Computed values

When a neutral zirconium-site vacancy (V_Zr) (site 3 of 3) in Zr₅Ru₆Al (Immm) (24-atom cell) is calculated with r2SCAN, the mean outward shift of the defect site's first shell of neighbours is 0.083 Å and the largest shift of a host atom is 0.145 Å.